Computed values

Task: estimate the r²SCAN+rVV10 shifted to the HSE06 gap result for triclinic Cs4 Ga2 S5 in P-1, triclinic.
Answer: n(0) 1.99, high-frequency dielectric constant 3.94, refractive index at 589 nm 2.05, long-wavelength Δn 0.090, Δn at 589 nm 0.103 and Abbe's number 21

Task: estimate the r²SCAN+rVV10 result for orthorhombic At2 Br1 Rb3 in Immm, orthorhombic.
Answer: electron band mass 0.31 m_0

Task: estimate the DFT (r2SCAN) result for tetragonal Mo1 O6 Y2 in P4_2/mnm, tetragonal.
Answer: ratio of bulk modulus to shear modulus 2.47, longitudinal elastic wave velocity (v_l) 7.23 km/s, shear sound velocity 3.71 km/s, mean sound speed 4.15 km/s, θ_D 519 K and amorphous limit of the lattice thermal conductivity 1.4 W/mK

Q: What does r²SCAN shifted to the HSE06 gap+SOC give for orthorhombic ytterbium(II) chloride (YbCl2) in Pbca, orthorhombic?
A: The direct absorption onset at α = 1 μm⁻¹ is 3.22 eV, the calculated absorption onset relative to the band gap is 0.22 eV, the direct absorption onset at α = 10 μm⁻¹ is 3.42 eV, the direct-transition absorption coefficient α(589 nm) is 0.00 per μm and the photovoltaic efficiency limit of a 0.5 μm film from direct optical transitions is 2.8 %.

Task: estimate the DFT (r2SCAN) result for tetragonal Ca2 Pd9 Y1 in P4/mmm, tetragonal (remark: metallic, and in good metals electrons carry most of the heat).
Answer: ratio of bulk modulus to shear modulus 3.02, longitudinal elastic wave velocity (v_l) 4.31 km/s, shear sound velocity 2.06 km/s, mean sound speed 2.32 km/s, θ_D 268 K and amorphous limit of the lattice thermal conductivity 0.71 W/mK

Q: What does DFT (r2SCAN) give for orthorhombic Ce1 O8 Pu1 Y2 in Pmmm, orthorhombic?
A: The E_form is -3.45 eV per atom.

Q: What does DFT (r2SCAN) give for orthorhombic Au1 Ga3 Sr2 in Pmm2, orthorhombic (remark: metallic, and in good metals electrons carry most of the heat)?
A: The ratio of bulk modulus to shear modulus is 1.73, the longitudinal elastic wave velocity (v_l) is 3.73 km/s, the shear sound velocity is 2.13 km/s, the mean sound speed is 2.36 km/s, the θ_D is 239 K and the amorphous limit of the lattice thermal conductivity is 0.51 W/mK.

Task: estimate the DFT (r2SCAN) result for monoclinic I2 Li1 O8 V1 in P2_1/c, monoclinic.
Answer: stiffness coefficient c11 81.2 GPa, stiffness coefficient c12 21.1 GPa, stiffness coefficient c13 31.0 GPa, stiffness coefficient c22 64.2 GPa, stiffness coefficient c23 23.9 GPa and stiffness coefficient c33 143 GPa